{"formula": "monoclinic ScGaO₃", "sg": "C2/c", "xc": "r2SCAN meta-GGA", "Sc phonon band center [cm⁻¹]": 283, "Ga phonon band center [cm⁻¹]": 250, "O phonon band center [cm⁻¹]": 460}
{"formula": "tetragonal cadmium diphosphide", "sg": "I4₁22", "xc": "r2SCAN meta-GGA", "Cd phonon band center [cm⁻¹]": 95, "P phonon band center [cm⁻¹]": 296}
{"formula": "triclinic CuMn₂CrO₆", "sg": "P1", "xc": "r2SCAN+U", "average phonon wavenumber [cm⁻¹]": 379, "first-moment Debye temperature [K]": 727, "width of the largest phonon bandgap [cm⁻¹]": 15, "ZPVE [meV atom⁻¹]": 70.5, "mass-specific isochoric heat capacity at 298 K [kJ/(kg K)]": 0.581}
{"formula": "monoclinic Ag₂MnP₂S₆", "sg": "C2/c", "xc": "r2SCAN+rVV10", "Ag phonon band center [cm⁻¹]": 77, "Mn phonon band center [cm⁻¹]": 138, "P phonon band center [cm⁻¹]": 401, "S phonon band center [cm⁻¹]": 255}
{"formula": "B20 CoSi", "sg": "P213", "xc": "r2SCAN meta-GGA", "average phonon wavenumber [cm⁻¹]": 291, "first-moment Debye temperature [K]": 559, "width of the largest phonon bandgap [cm⁻¹]": 0, "ZPVE [meV atom⁻¹]": 54.2, "mass-specific isochoric heat capacity at 298 K [kJ/(kg K)]": 0.483, "experimental value": "Debye temperature = 625 K (B20, from elastic constants)"}
{"formula": "La3Al5O12", "sg": "Ia-3d", "xc": "r2SCAN meta-GGA", "La phonon band center [cm⁻¹]": 153, "Al phonon band center [cm⁻¹]": 427, "O phonon band center [cm⁻¹]": 455}
{"formula": "BaPtRhO6", "sg": "P312", "xc": "r2SCAN meta-GGA", "Ba phonon band center [cm⁻¹]": 86, "Pt phonon band center [cm⁻¹]": 186, "Rh phonon band center [cm⁻¹]": 259, "O phonon band center [cm⁻¹]": 431}
{"formula": "tetragonal MgMnVF₆", "sg": "P4₂nm", "xc": "r2SCAN+U", "Mg phonon band center [cm⁻¹]": 341, "Mn phonon band center [cm⁻¹]": 203, "V phonon band center [cm⁻¹]": 262, "F phonon band center [cm⁻¹]": 292}
{"formula": "orthorhombic Ba₂BiMnS₅", "sg": "Cmc2₁", "xc": "r2SCAN+rVV10", "Ba phonon band center [cm⁻¹]": 87, "Bi phonon band center [cm⁻¹]": 74, "Mn phonon band center [cm⁻¹]": 187, "S phonon band center [cm⁻¹]": 192}
{"formula": "hexagonal ordered Hf₀.₅Zr₀.₅N", "sg": "P6₃/mmc", "xc": "r2SCAN meta-GGA", "Hf phonon band center [cm⁻¹]": 149, "Zr phonon band center [cm⁻¹]": 227, "N phonon band center [cm⁻¹]": 518}
{"formula": "rhombohedral ordered Ga₀.₅Al₀.₅Sb", "sg": "R3m", "xc": "r2SCAN+rVV10", "Ga phonon band center [cm⁻¹]": 162, "Al phonon band center [cm⁻¹]": 282, "Sb phonon band center [cm⁻¹]": 125}
{"formula": "rhombohedral tetratin triphosphide", "sg": "R-3m", "xc": "r2SCAN meta-GGA", "Sn phonon band center [cm⁻¹]": 96, "P phonon band center [cm⁻¹]": 214}
{"formula": "monoclinic RuAsTe", "sg": "P2₁/c", "xc": "r2SCAN meta-GGA", "Ru phonon band center [cm⁻¹]": 202, "As phonon band center [cm⁻¹]": 186, "Te phonon band center [cm⁻¹]": 162}
{"formula": "orthorhombic dimanganese boride", "sg": "Fddd", "xc": "r2SCAN meta-GGA", "average phonon wavenumber [cm⁻¹]": 348, "first-moment Debye temperature [K]": 668, "width of the largest phonon bandgap [cm⁻¹]": 67, "ZPVE [meV atom⁻¹]": 64.8, "mass-specific isochoric heat capacity at 298 K [kJ/(kg K)]": 0.485, "experimental value": "Mn2B (phase not stated): Debye temperature = 320 K (calorimetric, low-temperature specific heat)"}
{"formula": "cubic Ti₆Pd₇Al₁₆", "sg": "Fm-3m", "xc": "r2SCAN meta-GGA", "Ti phonon band center [cm⁻¹]": 184, "Pd phonon band center [cm⁻¹]": 144, "Al phonon band center [cm⁻¹]": 286}
{"formula": "orthorhombic KCu₂VS₄", "sg": "Ama2", "xc": "r2SCAN meta-GGA", "K phonon band center [cm⁻¹]": 72, "Cu phonon band center [cm⁻¹]": 144, "V phonon band center [cm⁻¹]": 320, "S phonon band center [cm⁻¹]": 258}
{"formula": "monoclinic trivanadium tetrasulfide", "sg": "C2/m", "xc": "r2SCAN meta-GGA", "average phonon wavenumber [cm⁻¹]": 254, "first-moment Debye temperature [K]": 487, "width of the largest phonon bandgap [cm⁻¹]": 0, "ZPVE [meV atom⁻¹]": 47.2, "mass-specific isochoric heat capacity at 298 K [kJ/(kg K)]": 0.544}
{"formula": "orthorhombic PtP₂O₆", "sg": "Pmna", "xc": "r2SCAN meta-GGA", "Pt phonon band center [cm⁻¹]": 142, "P phonon band center [cm⁻¹]": 635, "O phonon band center [cm⁻¹]": 562}
{"formula": "CaMgGeO₄ olivine", "xc": "r2SCAN meta-GGA", "Ca phonon band center [cm⁻¹]": 233, "Mg phonon band center [cm⁻¹]": 307, "Ge phonon band center [cm⁻¹]": 300, "O phonon band center [cm⁻¹]": 454}
{"formula": "trigonal Ga₄V₂O₉", "sg": "P-3c1", "xc": "r2SCAN+U", "Ga phonon band center [cm⁻¹]": 227, "V phonon band center [cm⁻¹]": 301, "O phonon band center [cm⁻¹]": 459}
{"formula": "monoclinic copper selenite", "sg": "P2₁/c", "xc": "r2SCAN+rVV10", "Cu phonon band center [cm⁻¹]": 203, "Se phonon band center [cm⁻¹]": 257, "O phonon band center [cm⁻¹]": 439}
{"formula": "SrInAlTe4", "sg": "P4/nbm", "xc": "r2SCAN+rVV10", "Sr phonon band center [cm⁻¹]": 89, "In phonon band center [cm⁻¹]": 117, "Al phonon band center [cm⁻¹]": 275, "Te phonon band center [cm⁻¹]": 97}
{"formula": "cubic Hg₃BeTe₄", "sg": "P-43m", "xc": "r2SCAN+rVV10", "Hg phonon band center [cm⁻¹]": 60, "Be phonon band center [cm⁻¹]": 383, "Te phonon band center [cm⁻¹]": 111}
{"formula": "monoclinic AuRhS₂", "sg": "C2/c", "xc": "r2SCAN meta-GGA", "Au phonon band center [cm⁻¹]": 76, "Rh phonon band center [cm⁻¹]": 201, "S phonon band center [cm⁻¹]": 320}
{"formula": "monoclinic TaNbO₅", "sg": "Cc", "xc": "r2SCAN meta-GGA", "Ta phonon band center [cm⁻¹]": 172, "Nb phonon band center [cm⁻¹]": 264, "O phonon band center [cm⁻¹]": 437}
{"formula": "trigonal BaPtTeO₆", "sg": "P312", "xc": "r2SCAN meta-GGA", "Ba phonon band center [cm⁻¹]": 96, "Pt phonon band center [cm⁻¹]": 198, "Te phonon band center [cm⁻¹]": 253, "O phonon band center [cm⁻¹]": 464}
{"formula": "rhombohedral Zn₂Fe₃RhO₈", "sg": "R-3m", "xc": "r2SCAN+U", "Zn phonon band center [cm⁻¹]": 184, "Fe phonon band center [cm⁻¹]": 244, "Rh phonon band center [cm⁻¹]": 248, "O phonon band center [cm⁻¹]": 459}
{"formula": "CoMnCrO4", "sg": "P4122", "xc": "r2SCAN+U", "average phonon wavenumber [cm⁻¹]": 379, "first-moment Debye temperature [K]": 727, "width of the largest phonon bandgap [cm⁻¹]": 0, "ZPVE [meV atom⁻¹]": 70.5, "mass-specific isochoric heat capacity at 298 K [kJ/(kg K)]": 0.568}
{"formula": "rock-salt barium telluride", "sg": "Fm-3m", "xc": "r2SCAN+rVV10", "Ba phonon band center [cm⁻¹]": 81, "Te phonon band center [cm⁻¹]": 82}
{"formula": "monoclinic Ca₅ZnO₆", "sg": "C2/m", "xc": "r2SCAN meta-GGA", "Ca phonon band center [cm⁻¹]": 247, "Zn phonon band center [cm⁻¹]": 98, "O phonon band center [cm⁻¹]": 347}
{"formula": "hexagonal KZn₄SbO₇", "sg": "P6₃mc", "xc": "r2SCAN meta-GGA", "K phonon band center [cm⁻¹]": 114, "Zn phonon band center [cm⁻¹]": 194, "Sb phonon band center [cm⁻¹]": 233, "O phonon band center [cm⁻¹]": 440}
{"formula": "rhombohedral Bi₃InTe₆", "sg": "R3m", "xc": "r2SCAN+rVV10", "Bi phonon band center [cm⁻¹]": 70, "In phonon band center [cm⁻¹]": 90, "Te phonon band center [cm⁻¹]": 91}